Calculated properties

ωB97M-V//ωB97X-D3(BJ) gives the gas-phase reaction Al(CH3CH(CH3)O)(CH3)2 + Si(O)(OSiH3)2 → Al(OSi(CH3)(OSiH3)2)(CH3CH(CH3)O)(CH3) (second reactant: a molecular model of a silanone, which is an Si=O; surface modeled: silica) (remark: not checked against measurements; the new group bends back onto the metal, which a surface may not allow) a heat of reaction ΔH at 298 K of -371.9 kJ/mol, a ΔGr at 1 bar and 100 °C of -282.2 kJ/mol, a ΔGr at 1 bar and 200 °C of -259.2 kJ/mol, a ΔGr at 1 bar and 300 °C of -236.5 kJ/mol and a ΔGr at 1 bar and 400 °C of -214.1 kJ/mol.
HSE06-D3//r²SCAN+rVV10 gives hexafluorobutadiene adsorbed on β-Si3N4(0001) with 6.0 NH2 and 6.0 NH per nm² (coverage 0.67 per nm², intact) (remark: not checked against measurements) a ΔE_ads (negative means binding) of -0.36 eV.
ωB97M-V/SMD//B3LYP-D4 predicts that the second transition state in the aqueous cleavage of the Ge-O bond of Ge(OH)3-OSiH3 (a cluster model of SiGe's oxide) by H2PO4⁻ (3 further explicit waters, etchant at 1 mol/L, associative path; at this point: Ge-O breaks and H transfer) has a Ge-O Wiberg bond order (bond to the leaving group) of 0.36, a q_IAO(central Ge) of 1.73 e and a partial charge on the leaving oxygen from intrinsic atomic orbital analysis of -0.90 e.
r²SCAN+rVV10 on rescaled rev-vdW-DF2 geometries predicts that B in place of one Pt atom 2.3 Å below the Pt(111) surface (B relaxes off the site) (remark: the same calculation in rev-vdW-DF2 missed its lab check on pure metals) has a substitution energy of B for Pt (B referenced to gas-phase BH3 minus 3/2 H2, Pt to solid Pt) of -1.66 eV and a segregation energy relative to the equivalent site 4.6 Å below the surface (negative if this site is favored) of -0.60 eV.
rev-vdW-DF2 predicts that the reaction step from Al(CH3)2* and MoCl4* to Al(CH3)2Cl* and MoCl3* on the Mo(110) facet (remark: this method puts whole depositions too far uphill) has a reaction energy at infinite separation of the adsorbed species of 0.66 eV.
PBEsol gives Li hopping between interstitial positions in 3C-silicon carbide (path: the lowest for long-range travel, charge +1) (remark: not checked against measurements) an activation barrier for hopping of 1.93 eV, a migration volume (positive if pressure raises the barrier) of 1.6 Å³, a dE_m/dε for in-plane biaxial strain, (001) plane (ε > 0 in tension) of -29 meV/%, a lower limit over orientations of the slope of hopping barrier versus tensile strain, uniaxial loading along [110] of -44 meV/% and a max. dE_m/dε over orientations (uniaxial stress ∥ [110], tensile ε > 0) of 13 meV/%.
B2GP-PLYP-D3(BJ)//ωB97X-D3(BJ) predicts that F⁺ fragment ion production via e⁻ + ClF4 → ClF3 + F⁺ + 2e⁻ in the gas phase (remark: not checked against measurements) has a thermochemical threshold Eth(0 K) of 17.83 eV.
r²SCAN+rVV10 on rescaled rev-vdW-DF2 geometries predicts that a single Hf-for-Pd substitution in the uppermost atomic plane of Pd(100) (remark: the same calculation in rev-vdW-DF2 missed its lab check on pure metals) has a substitutional formation energy E_form (Hf supplied by solid hafnium, Pd removed to solid palladium) of -3.46 eV and a segregation energy relative to the equivalent site 3.9 Å below the surface (negative if this site is favored) of 0.85 eV.
scalar-relativistic r²SCAN predicts that the Ga–Rb pair (neutral atoms, isolated) (lowest electronic state found, spin-unrestricted) has a number of unpaired electrons (nα − nβ) at r = 2 Å of 2, a number of unpaired electrons (nα − nβ) at r = 2.2 Å of 2, a number of unpaired electrons (nα − nβ) at r = 2.4 Å of 2, a number of unpaired electrons (nα − nβ) at r = 2.6 Å of 2 and a number of unpaired electrons (nα − nβ) at r = 2.8 Å of 2.
LAK ΔSCF on r²SCAN geometries gives an O atom (bonded to 2 Si at 1.62 to 1.67 Å with an angle of 127°; 2.6 Å from the defect's centre; 4.1 Å into the amorphous SiO2 from the electrode's outer plane) at an O vacancy (3.8 Å into the amorphous SiO2 from the electrode's outer plane) in a stack of amorphous SiO2 between Ru(0001) electrodes with 1.1 more O per nm² (remark: atoms' shifts narrowly missed their lab check; one small model of the interface; the shift's zero is unsure by a few tenths of an eV) an O 1s core-level shift relative to the mean binding energy 3 to 5.5 Å from the metal in defect-free amorphous SiO2 of 0.05 eV.
BEEF-vdW on rescaled rev-vdW-DF2 geometries gives subsurface interstitial C under the Rh(111) surface (1.8 C atoms/nm², most stable site up to 2.15 Å deep) (remark: the same calculation in rev-vdW-DF2 missed its lab check on pure metals) a carbon absorption energy from CH4 gas with release of 2 H2 to the gas phase (positive = endothermic) of 1.75 eV and an energy relative to adsorbed C of 0.22 eV.
HSE06 predicts that a Cr_Ga center in α-gallium nitride (in its lowest form at each charge) (remark: not checked against measurements) has a defect level E(+1/0) − Ev, hydrostatic strain with ΔV/V₀ = -1.5% of 2.073 eV, a defect level E(+1/0) − Ev, hydrostatic strain with ΔV/V₀ = +1.5% of 2.000 eV, a (+1/0) charge transition level above the VBM at -2% biaxial strain in the (001) plane of 2.105 eV, a (+1/0) charge transition level above the VBM at +2% biaxial strain in the (001) plane of 1.823 eV, a (+1/0) charge transition level above the VBM at -1% strain under uniaxial stress along [100], most favorable defect orientation of 1.984 eV and a (+1/0) charge transition level above the VBM at +1% strain under uniaxial stress along [100], most favorable defect orientation of 1.955 eV.
r²SCAN+rVV10 predicts that the tetragonal (P42/nmc) phase of Hf0.5Zr0.5O2 doped with Er on 6.25% of cation sites, with 1.56% of the O sites vacant for charge compensation (stress-free, one quasi-random Hf15Zr15Er2O63 cell) has a mean atomic charge of Er from Bader analysis of 2.23 e, a mean atomic charge of Hf from Bader analysis of 2.73 e, a mean atomic charge of Zr from Bader analysis of 2.70 e and a mean atomic charge of O from Bader analysis of -1.36 e.
r²SCAN predicts that an In atom (bonded to 5 O at 2.07 to 2.13 Å) in amorphous oxide with a metal composition of In:Ga:Zn = 2:1:2 (defect-free, quenched sample 4) (remark: such values missed their lab check, which had only other elements; a learned potential made the glass) has a ¹¹⁵In quadrupole coupling C_Q (eQV_zz/h) of 207 MHz and a quadrupolar asymmetry of 0.17.
HSE06 on r²SCAN geometries predicts that an In atom (bonded to 5 O and 1 H; to 6 O without the defect; 2.22 Å from the defect) at an O vacancy holding one H (charge +1; as H on metal; the missing O was bonded to 3 In; nearest metals In at 2.0 Å, In at 2.1 Å, In at 2.2 Å, In at 3.2 Å and Ga at 3.6 Å) in amorphous In-Ga-Zn oxide (In:Ga:Zn = 3:1:1) (remark: such values missed their lab check, which had only other elements; a learned potential made the glass) has a ¹¹⁵In quadrupole coupling C_Q (eQV_zz/h) of -357 MHz.
PBEsol predicts that polar orthorhombic (Pca21) HfO2 with Al on 6.25% of the cation sites and compensating vacancies on 1.56% of the O sites ((111) film at 0% biaxial strain, one quasi-random Hf30Al2O63 cell, uniform polarization reversal with oxygen crossing the cation planes, through Pbcm) (remark: the same calculation in r2SCAN+rVV10 missed its lab check; real films switch at far lower fields) has an intrinsic coercive field from the maximum slope of the switching path, forward of 18.9 MV/cm and an Ec,int from the path's maximum slope, backward direction of 17.3 MV/cm.
PBE0-D3(BJ) gives the gas-phase reaction SnCl3(acac) → SnCl3 + acac (acac: acetylacetonato) a shortest Sn-O distance to the leaving group in the reactant geometry of 2.052 Å, a longest Sn-O bond length to the leaving ligand in the reactant of 2.122 Å, a total Wiberg-Mayer bond order to the dissociating ligand of 0.88, a Bader fragment charge of the leaving ligand before dissociation of -0.60 e and an electronic dissociation energy with fragments kept at their geometries in the reactant of 378 kJ/mol.
r²SCAN+rVV10//rev-vdW-DF2 gives cyclo-C(CC)CHCHC(CH)CHCH adsorbed on Ru(0001) (remark: the same calculation in rev-vdW-DF2 missed its lab check) an E_f (vs. CH4(g), H2(g)) of 9.56 eV.
HSE06 gives the F-for-O substitution in amorphous In-Zn oxide with 1 In to every 2 Zn (at an O site originally bonded to Zn at 1.99 Å, In at 2.17 Å, In at 2.19 Å, In at 2.35 Å) (remark: a learned potential made the glass; not checked against measurements; one site in one model) a transition level ε(1+/1−) measured down from the CBM of -1.39 eV.
r²SCAN+rVV10 gives a substrate-free ZrO2 film with a thickness of 8 cation layers, cut parallel to the (101) plane of the polar Pca21 crystal (polar axis c, with 1 × (O²⁻ added on the positive face and O²⁻ taken off on the negative face) per 37 Å² cell) (remark: not checked against measurements) an effective coordination number in cation layer 1, counted from the positively polarized surface of 4.4, an effective coordination number in cation layer 2, counted from the positively polarized surface of 6.2, an effective coordination number in cation layer 3, counted from the positively polarized surface of 7.0, an effective coordination number in cation layer 4, counted from the positively polarized surface of 7.1, an effective coordination number in cation layer 5, counted from the positively polarized surface of 6.6 and an effective coordination number in cation layer 6, counted from the positively polarized surface of 6.5.
PBEsol predicts that the band of the Si-H stretch of SiH bonded to three O (8 modes per cell) on α-cristobalite SiO2(101) with 4.9 Si-H per nm² (1.6 nm² cell) (remark: such values missed their lab check in r2SCAN+rVV10) has a harmonic vibrational frequency (intensity-weighted average) of 2230 1/cm.
HSE06 on r²SCAN geometries gives an In atom (neighbours O at 1.99, 2.03, 2.07 and 2.11 Å; nearest metal Zn at 3.27 Å; 4.49 Å from the defect) at an O vacancy (charge +1; the missing O was bonded to 2 In, 1 Ga and 1 Zn; nearest metals Ga at 1.8 Å, Zn at 2.3 Å, In at 2.4 Å, In at 3.1 Å and Ga at 3.7 Å) in amorphous InGaZnO4 of low density (5.24 g/cm³) (remark: not checked against measurements; a learned potential made the glass; this method's Ga and In couplings were 30 to 70% too small in two measured radicals; the isotropic part lacks core polarization; this form is never the stable one in HSE06) an isotropic part of the ¹¹⁵In hyperfine tensor of 97.0 MHz, a ¹¹⁵In hyperfine coupling tensor principal component (smallest in magnitude) of 95.0 MHz, an intermediate-magnitude principal value of the ¹¹⁵In hyperfine tensor of 96.0 MHz and an A_max(¹¹⁵In) (hyperfine principal value of largest magnitude) of 100 MHz.
r²SCAN on r²SCAN+rVV10 geometries predicts that a Si atom (bonded to 4 O) of intact adsorbed Si(OEt)4 on bare Ir(111) (coverage 0.98 per nm²) has a Bader atomic charge q(Si) in the electronic ground state of 3.19 e, a Bader charge of Si with the core hole (hole charge included) of 3.38 e and a number of electrons gained by the adsorbate on core-hole formation from Bader analysis, which overestimates the charge transfer of 0.39.
r²SCAN predicts that an O atom (neighbours In at 2.08 Å (which has 4 O), In at 2.12 Å (6 O), Zn at 2.24 Å (5 O), In at 2.25 Å (6 O); 2.97 Å from the defect) at an O vacancy (charge +1; the missing O was bonded to 3 In; nearest metals In at 1.8 Å, In at 2.0 Å, In at 2.2 Å, In at 3.6 Å and In at 3.6 Å) in amorphous indium zinc oxide with an atomic In:Zn ratio of 5:1 (remark: a learned potential made the glass; this form is never the stable one in HSE06) has a local s spin magnetization inside the PAW sphere of 0.003 electrons and an atomic p spin population (PAW sphere) of 0.058 electrons.
HSE06 on r²SCAN geometries predicts that an O atom (neighbours Ga at 1.81 Å (which has 4 O), Ga at 1.85 Å (4 O), Zn at 2.13 Å (4 O), In at 2.35 Å (6 O); 3.1 Å from the defect) at an O vacancy (charge +2; the missing O was bonded to 1 In, 1 Ga and 2 Zn; nearest metals Zn at 2.3 Å, Zn at 2.3 Å, Ga at 2.9 Å, Ga at 3.2 Å and In at 3.7 Å) in amorphous In-Ga-Zn oxide (In:Ga:Zn = 4:2:3) (remark: such values missed their lab check; a learned potential made the glass; includes a lasting rearrangement of the glass) has a ¹⁷O quadrupolar coupling constant C_Q of -3.56 MHz and a quadrupolar asymmetry of 0.14.
HSE06 on r²SCAN+rVV10 geometries gives Pbca-HfO2 (antipolar orthorhombic polymorph) (clamped to the polar phase's (101) plane at -1% biaxial strain, in its own lowest orientation) (remark: not checked against measurements) an energy above the polar Pca2_1 film of -19.3 meV per formula unit.
PBE0-D3(BJ)//ωB97X-D3(BJ) predicts that the gas-phase dissociation TeH(NEtMe) → TeH + NEtMe (remark: not checked against measurements) has a dissociation energy at 0 K of 1.57 eV.
r²SCAN+rVV10//rev-vdW-DF2 gives the reaction SiH2Cl2(a) → SiHCl2(a) + H(a) on IrSi(011), Si termination, b < a < c axis convention (remark: the same calculation in rev-vdW-DF2 missed its lab check) an activation energy from the adsorbed reactant of 0.01 eV and an ETS relative to the gas-phase reactant of -0.51 eV.
DD-RSH-CAM gives Ti on Al's site in wurtzite AlN (space group P63mc) a shortest Ti–N bond length, q = +1 of 1.90 Å, a distance of the Ti atom from the lattice site, charge +1 of 0.03 Å, a shortest Ti–N bond length, q = 0 of 1.96 Å, a distance of the Ti atom from the lattice site, charge 0 of 0.10 Å, a shortest Ti–N bond length, q = -1 of 2.09 Å and a distance of the Ti atom from the lattice site, charge -1 of 0.14 Å.
TASK predicts that interstitial H near the a-SiO2/a-InGaZnO4 interface in structure model 2 (5.1 Å into the amorphous InGaZnO4 from interface 2, bonded to 1 O at charge +1, bonded to 1 Ga at charge -1) (remark: one site in one model; one charge is only metastable; the same calculation in HSE06 missed its lab check) has a thermodynamic transition level ε(+1/-1) relative to the valence band maximum of amorphous InGaZnO4 of 2.98 eV.
transition-state theory on RPBE//r²SCAN+rVV10 gives the reaction AsH3(g) + H* → AsH2* + H2(g) (exchange with a surface group; the two bonds swap partners) at a surface Si atom on hydrogen-terminated Si(111) surface (1.15 nm² cell) (remark: not checked against measurements) a base-10 logarithm of the forward reaction rate (s⁻¹ per vacant site) for the gaseous reactant at 1 Torr and 400 °C of -13.0, a base-10 logarithm of the forward reaction rate (s⁻¹ per vacant site) for the gaseous reactant at 1 Torr and 600 °C of -9.2, a base-10 logarithm of the forward reaction rate (s⁻¹ per vacant site) for the gaseous reactant at 1 Torr and 800 °C of -6.8 and a base-10 logarithm of the forward reaction rate (s⁻¹ per vacant site) for the gaseous reactant at 1 Torr and 1000 °C of -5.1.
optB88-vdW//rev-vdW-DF2 gives the reaction HMe-amd* → Me-amd* + H* on Ni-terminated δ-Ni2Si(100) (axes b < a < c) (HMe-amd: N,N'-dimethylacetamidine, Me-amd: N,N'-dimethylacetamidinate) (remark: not checked against measurements) a reaction energy at infinite separation of the adsorbed species of 0.10 eV.